Simulation summary

| Compound | Symmetry | Case | Theory | Remark | Result |
|---|---|---|---|---|---|
| Pt₁₂WMg₃ | #123 | calcium incorporated on the magnesium sublattice (site 1 of 2), 1 of 6 replaced | LDA | - | density of states within about 0.4 eV of the Fermi level 0.688 states/eV per atom |
| Al₂PAs | #187 | germanium incorporated on the arsenic sublattice, 1 of 9 replaced | rev-vdW-DF2 | - | density of states within about 0.4 eV of the Fermi level 0.217 states/eV per atom |
| Al₅InBa₅ | #187 | neutral hydrogen in an interstitial position, periodic cell with 33 atoms | r2SCAN+SOC | - | density of states within about 0.4 eV of the Fermi level 0.553 states/eV per atom |
| FeRu2Ni2Cu | C2 | - | r²SCAN | not the ground state | density of states within about 0.4 eV of the Fermi level 1.088 states/eV per atom; spin polarisation near the Fermi level -8.84 %; largest spin moment on one atom 3.120 μB |
| copper aluminate | #227 | neutral copper-site vacancy, periodic cell with 28 atoms | r²SCAN | doubtful: the run may have ended in a false, metastable or unconverged electronic or spin state | density of states within about 0.4 eV of the Fermi level 0.420 states/eV per atom; spin polarisation near the Fermi level -56.73 %; net spin moment of the cell 4.212 μB; largest spin moment on one atom 0.828 μB |
| ZrHfSc₆ | #25 | - | r2SCAN+rVV10 | - | density of states within about 0.4 eV of the Fermi level 1.446 states/eV per atom |
| Ti3Mo13 | Amm2 | - | vdW-DF3-opt2 | - | density of states within about 0.4 eV of the Fermi level 0.634 states/eV per atom |
| NpS₂ | #129 | - | LDA | - | density of states within about 0.4 eV of the Fermi level 1.962 states/eV per atom; spin polarisation near the Fermi level 84.03 %; largest spin moment on one atom 3.205 μB |
| CuNiWTi | #99 | - | LDA | doubtful: the average over energy may be far from the value at the Fermi level itself, and can even change the other way | density of states within about 0.4 eV of the Fermi level 0.928 states/eV per atom |
| AlRh₅Mg₂B₂ | #127 | - | OFR2 | - | density of states within about 0.4 eV of the Fermi level 0.281 states/eV per atom |
| Al₅InN₃As₃ | #8 | antimony incorporated on the arsenic sublattice (site 2 of 3), x_Sb = 16.7% | GGA-PBEsol | - | density of states within about 0.4 eV of the Fermi level 0.092 states/eV per atom |
| Al₂PtBa | #63 | neutral aluminum on the platinum site, periodic cell with 32 atoms | GGA-PBEsol | - | density of states within about 0.4 eV of the Fermi level 0.525 states/eV per atom |
| AlPdMg₅ | #123 | indium incorporated on the magnesium sublattice (14-fold site), 1 of 20 replaced | GGA-PBEsol | - | density of states within about 0.4 eV of the Fermi level 0.348 states/eV per atom |
| NiAs-type SnCu | P63/mmc | V substituting for Sn, 1 in 16 | mBEEF | - | density of states within about 0.4 eV of the Fermi level 0.375 states/eV per atom; spin polarisation near the Fermi level 13.95 %; net spin moment of the cell 3.285 μB; largest spin moment on one atom 2.682 μB |
| V2CS2 | R-3m | As substituting for S, 1 in 14 | rVV10 | - | density of states within about 0.4 eV of the Fermi level 0.412 states/eV per atom |
| Ni3Si | Pm-3m | In substituting for Ni, 1 in 24 | r2SCAN-L | - | density of states within about 0.4 eV of the Fermi level 0.524 states/eV per atom |
| Zr8C3N4O | R-3m | - | HSE06 | - | density of states within about 0.4 eV of the Fermi level 0.222 states/eV per atom |
| Si₇C₄Ge₃ | #1 | - | HSE06 | - | density of states within about 0.4 eV of the Fermi level 0.066 states/eV per atom |
| AlPd₃Sc₂ | #164 | - | HSEsol | - | density of states within about 0.4 eV of the Fermi level 0.426 states/eV per atom |
| MgPtIn4 | I4/mcm | - | r2SCAN+rVV10 | - | density of states within about 0.4 eV of the Fermi level 0.360 states/eV per atom |
| Al₈Cu₃Ag₂ | #65 | neutral aluminum-site vacancy (10-fold site), periodic cell with 26 atoms | GGA-PBEsol | - | density of states within about 0.4 eV of the Fermi level 0.276 states/eV per atom |
| Al₂CuNi₃Ti₂ | #156 | silver incorporated on the nickel sublattice (next to 3 Al, 1 Cu, 3 Ni and 4 Ti), 1 of 12 replaced | r²SCAN | - | density of states within about 0.4 eV of the Fermi level 0.521 states/eV per atom |
| PtNi6 | R-3 | - | GGA-PBEsol | - | density of states within about 0.4 eV of the Fermi level 1.484 states/eV per atom; spin polarisation near the Fermi level -59.69 %; largest spin moment on one atom 0.671 μB |
| Sn₂AgGeAs₄ | #121 | neutral germanium on the tin site, periodic cell with 32 atoms | HSE06 | - | density of states within about 0.4 eV of the Fermi level 0.273 states/eV per atom |